Calculated properties

Sr substituting for Ag in L12 Pt3Ag (Pm-3m) (1 in 8) was studied in DFT-PBEsol, where its substitutional energy equals -0.60 eV. a hexagonal AgF(10-10) slab (P63/mmc) (10.6 Å film) was studied in HSE12 (remark: doubtful), where its computed E_gap equals 1.69 eV. In experiments on bulk AgF (Fm-3m), the band gap is 2.8 eV. rhombohedral In3Te4 (R-3m) was studied in DFT (r2SCAN), where its density of states within about 0.4 eV of the Fermi energy equals 0.220 states/eV per atom. Within DFT-PBEsol, silicon incorporated on the arsenic sublattice in hexagonal ordered TaAs0.4P0.6 (P-6m2) (1 in 6) is found to have a substitutional energy of 0.98 eV. Neutral oxygen at an interstitial site in hexagonal Ti5Si3N (P63/mcm) (36-atom cell, from the pure elements) was studied in DFT-PBEsol, where its formation enthalpy equals -1.89 eV. Within rev-vdW-DF2, an orthorhombic Pb2O3(001) slab (Pnma) (11.7 Å film) (remark: doubtful: it includes the strain energy of another functional's geometry) is found to have a γ_surf of 0.93 J/m². Within hybrid DFT (HSE06), monoclinic Y2ScAlO6 (P21/c) is found to have a formation energy of -3.59 eV atom⁻¹. A neutral tantalum-on-niobium antisite in rhombohedral Ta6Nb (R-3) (35-atom cell, Ta-rich) was studied in DFT-PBEsol (remark: doubtful: the reference from which the result counts may be unsound), where its formation enthalpy equals 0.06 eV. Iridium incorporated on the tungsten sublattice (8-fold site) in monoclinic W2As3 (C2/m) (1 in 12) was studied in PET-MAD-S 1.6 (machine-learned potential), where its substitutional energy equals 0.17 eV. Within hybrid DFT (HSE06), an orthorhombic Hf3Rh2PdGaAl2(010) slab (Amm2) (6.2 Å film) is found to have a WF of 4.19 eV. A neutral Pd vacancy (next to 3 Ca and 6 In) in CaPdIn (P31m) (27-atom cell) was studied in DFT-PBEsol, where its density of states within about 0.4 eV of the Fermi energy equals 0.498 states/eV per atom. Br substituting for Cl in SmBi2O4Cl (P4/mmm) (1 in 4) was studied in DFT-PBEsol, where its density of states within about 0.4 eV of the Fermi energy equals 0.688 states/eV per atom, its DOS spin polarization near EF equals 99.15 %, its total magnetic moment per cell equals 19.98 Bohr magnetons and its largest single-site spin moment (m_max) equals 4.967 Bohr magnetons. Within BEEF-vdW, a neutral titanium monovacancy (site 2 of 2) in monoclinic Ti3C2O (C2/m) (36-atom cell) is found to have a density of states within about 0.4 eV of the Fermi energy of 0.309 states/eV per atom. A neutral Zr vacancy in HfZrCu2Sn4 (P4mm) (32-atom cell) was studied in DFT (r2SCAN), where its average outward displacement of the defect's nearest neighbors equals -0.004 Å and its maximum host-atom displacement Δr_max equals 0.153 Å. ilmenite-type ZnSiO3 (R-3) was studied in DFT (r2SCAN), where its lattice constant a equals 4.754 Å and its c equals 13.79 Å. Measurements on it find a = 4.746, c = 13.757 Å (ilmenite). orthorhombic Zr4Ru3Rh (Amm2) was studied in r2SCAN+rVV10 (remark: doubtful: the cell and its end members may not have kept one structure), where its mixing enthalpy with respect to Cmcm ZrRh and Cmcm ZrRu equals 4.758 meV per atom.